Simulation summary

Calculations on palladium cluster (n = 3) on a bare ZrN(100) substrate (energetically best mounded or standing shape) with r2SCAN+rVV10 (remark: the program warned about an electronic state) yield a shortest Pd-Pd distance within the cluster of 2.51 Å, a shortest distance to a surface N atom of 2.07 Å, a net Bader charge on the cluster of -1.24 e, a net Hirshfeld spin moment on the cluster of 0.0 μB and an adhesion energy against the free cluster frozen in this shape (positive if bound) of 7.06 eV. Calculations on a nitrogen–aluminum divacancy (VN–VAl) in AlN (spin state with total moment 0 μB for defect charge 0 and 1 μB for defect charge -1) with HSE (remark: a lower electronic state was found; other motions may carry the capture; such barriers missed their lab check, and real ones can be far lower) yield a Marcus capture barrier (hole capture at charge -1) of 0.21 eV. Calculations on a bilayer of H-WSTe (S-W-Te from the bottom) on H-WSTe (Te-W-S from the bottom) in AbA CbC stacking (site letters run upward through the stack, cations lowercase and anions uppercase) with optB86b-vdW (remark: not checked against measurements) yield a valence band maximum relative to the vacuum above of -3.737 eV and a conduction band minimum relative to the vacuum above of -3.302 eV. Calculations on an O atom (bonded to 2 In and 1 Ga; 3.81 Å from the defect) at an O vacancy holding one H (charge +1; as H on metal; the missing O was bonded to 2 In and 1 Ga; nearest metals In at 1.9 Å, Ga at 2.0 Å, In at 2.5 Å, In at 3.4 Å and In at 3.4 Å) in indium gallium oxide (amorphous, 2 In per 1 Ga) with r²SCAN (remark: not checked against measurements; a learned potential made the glass; without the cell's charged background, about 0.2 eV higher per unit of positive charge; with the core hole its sign may differ) yield an initial-state O 1s binding-energy shift (relative to its element's mean in the defect-free film) of 0.03 eV and an initial-state O 1s binding-energy shift (relative to the same atom without the defect) of -0.03 eV. Calculations on one Sc atom on free-standing pristine monolayer 1H-MoTe2 with HSE06+rVV10 on r2SCAN+rVV10 geometries (remark: the same calculation in r2SCAN+rVV10 missed its lab check; at its deepest site the atom has taken the place of one Mo, which it pushed off) yield a binding energy (at its deepest site, against the free atom, positive if bound) of 3.90 eV. Calculations on the aqueous equilibrium [Mn(H2O)6]³⁺ + SO4²⁻ ⇌ [Mn(SO4)(H2O)5]⁺ + H2O (ligand, in any protonation state: sulfate) with ωB97M-V/C-PCM//B3LYP-D4 with no outer waters (remark: the same calculation in ωB97M-V/SMD missed its lab check) yield a log10 of the binding constant at 25 °C of 35.7. Calculations on a sulfur-on-zinc antisite defect (SZn) in zinc-blende ZnS (F4̄3m) (spin state with total moment 0 μB for defect charge 0 and 1 μB for defect charge -1) with HSE yield a transition level above valence band (0/-1) of 1.99 eV and a transition level below conduction band (0/-1) of 1.39 eV. Calculations on Ga on Co's site in CoSi2 (Fm-3m) (rich limits set by the pure elements or spontaneous vacancies, ignoring other compounds) with RPBE on r2SCAN geometries (remark: not checked against measurements) yield a solution energy (Co-rich, Ga from bulk Ga) of 2.24 eV and a solution energy (Si-rich, Ga from bulk Ga) of 1.00 eV. With DD-PBE0 on HSE06 geometries, we obtain for the lithium-zinc pair (Liᵢ–Zn_Ga) in monoclinic Ga₂O₃ (charge +1, spin 1/2, on the Ga site with 4 O at a mean 1.84 Å, about C1 symmetry, nucleus: Ga with 6 O at 1.92 to 2.08 Å, 2.01 Å from the atom with the most spin) a quadrupole coupling eQVzz/h of ⁶⁹Ga of 11.4 MHz and a net spin on the atom (in its Voronoi cell) of -0.005 electrons. Calculations on a surface Zr atom (bonded to 6 O, and to I of the adsorbate; 1.4 Å below the adsorbate-free surface's top heavy atom; one of 4 alike) beside intact adsorbed HfI4 on clean (1̄11)-oriented monoclinic ZrO₂ surface (adsorbed at an areal density of 0.75/nm²) with r2SCAN on r2SCAN+rVV10 geometries yield a Bader charge of Zr (ground state) of 2.59 e, a Bader charge of Zr (with the core hole, counting its charge) of 2.59 e and a range of the initial-state Zr 3d5/2 shifts over the like atoms (highest less lowest) of 0.28 eV. With DFT-LDA, we obtain for a SnSSe (Se-Sn-S from the bottom) on SnSe₂ bilayer with both layers on AbC sites (stacking notation starts at the bottom, capitals mark anions, common in-plane lattice imposed on the layers) (remark: not checked against measurements) a calculated band gap of 0.6 eV. With r2SCAN-D4/SMD//B3LYP-D4 with no outer waters, we obtain for the aqueous conversion of [Cd(SO4)(OH)(H2O)3]⁻ (distorted trigonal bipyramidal, singlet, ligand bound by 1 sulfuryl O) to [Cd(SO4)(OH)(H2O)2]⁻ (tetrahedral, singlet, ligand bound by 1 sulfuryl O) (balanced by liquid water; ligand, in any protonation state: sulfate) (remark: not checked against measurements) a standard Gibbs energy change at 25 °C of 4.8 kJ/mol. Calculations on the gas-phase dissociation S(NEtMe)2⁺ → S(NEtMe) + NEtMe⁺ (rearranged) with ωB97M-V//ωB97X-D3(BJ) (remark: not checked against measurements) yield a dissociation energy at 0 K of 0.12 eV. With rev-vdW-DF2, we obtain for Al(acac)(CH3)2 adsorbed on Al/Cu-terminated η2-CuAl(001) (axes b < c < a) (acac: acetylacetonate) a shortest bond from adsorbate O to surface Al of 1.88 Å, a shortest bond from adsorbate C to surface Al of 2.12 Å, a Al-C bond length within the adsorbate of 1.97 Å, a longest C-C bond length within the adsorbate of 1.52 Å, a longest Al-O bond length within the adsorbate of 1.89 Å and a longest C-O bond length within the adsorbate of 1.49 Å. With optB88-vdW//rev-vdW-DF2, we obtain for the loss of one O atom from adsorbed HCHO to the Ir(100) surface, leaving CH₂* and O* (remark: the same calculation in rev-vdW-DF2 missed its lab check) an activation barrier from the adsorbed reactant of 0.70 eV and an energy of the transition state relative to the gas-phase reactant of -0.67 eV. With DD-r2SCAN, we obtain for C on Al's site next to a vacancy of O in α-Al2O3 (R-3c) (net spin 1 μB at charge -2 and 0 μB at charge -3, in a metastable form at charge -2) (remark: it has rearranged away from the named sites; the same atoms are lower as another defect; one charge is never the lowest (negative U); a lower electronic state was found; one vibration describes it poorly; such values missed their lab check) an effective phonon energy (charge -2, along the -2/-3 configuration coordinate) of 36 meV, a Huang Rhys factor (charge -3, from the geometry of charge -2) of 100, an effective phonon energy (charge -3, along the -2/-3 configuration coordinate) of 49 meV and an emission width at 0 K (electron capture at charge -2) of 0.64 eV.